- tetragonal NbZr2Si2 (space group P4/mbm): DFT (r2SCAN) G 111 GPa, elastic modulus (E) 270 GPa
- Na2NiTeO6 (space group R-3): r2SCAN+rVV10 calculated minimum vertical gap between the valence and conduction bands 1.72 eV
- triclinic HgCs2SiTe4 (space group P-1): r2SCAN+rVV10 average volume per atom 40.5 Å3/atom
- (11-20) rhombohedral SnGeTeS surface (space group R3m): DFT (r2SCAN) specific surface energy 0.29 J/m²
- rhombohedral Li4NaK27Si32 (space group R3): DFT (r2SCAN) average volume per atom 30.5 Å3/atom
- monoclinic Al8CuY23O48 (space group Pm): DFT (r2SCAN) incompressibility 144 GPa
- (111) monoclinic Te2S surface (space group C2): r2SCAN+rVV10 specific surface energy 0.35 J/m²
- orthorhombic ZrScLa2N4 (space group Pmma): DFT (r2SCAN) magnetic moment 0.00 Bohr magnetons per atom
- Ca3GeSe2S2 (space group Cc): DFT (r2SCAN) magnetic moment 0.00 Bohr magnetons per atom
- orthorhombic CuY2LiSe4 (space group Pmn21): DFT (r2SCAN) formation energy -1.67 eV atom⁻¹
- monoclinic Mo2LaSbO9 (space group C2/c): DFT (r2SCAN) G 20 GPa, elastic modulus (E) 52 GPa
- orthorhombic ScB2C2 (space group Pbam): DFT (r2SCAN) magnetic moment 0.00 Bohr magnetons per atom
- orthorhombic Ni2Zr3Lu3 (space group Amm2): DFT (r2SCAN) mass density 8.73 g/cc, cohesive energy (E_coh) 5.10 eV atom⁻¹, DOS(E_F) 0.78 per eV per atom
- hexagonal AgSr2AsI2 (space group P63/mmc): hybrid DFT (HSE06) calculated minimum vertical gap between the valence and conduction bands 1.32 eV, calculated electronic band gap E_g with SOC included 1.25 eV
- orthorhombic ThLa2Te5 (space group Pnma): DFT (r2SCAN) magnetic moment 0.00 Bohr magnetons per atom
- HgBe3Br6 (space group R-3): r2SCAN+rVV10 G 6 GPa, elastic modulus (E) 15 GPa